Calculated properties

| formula | space group | case | functional | volume per atom [A^3/atom] |
|---|---|---|---|---|
| Ga4InP3As2 | R3m, rhombohedral | uniaxial strain ∥ [0001]: +1% | GFN1-xTB (tight binding) | 23.5 |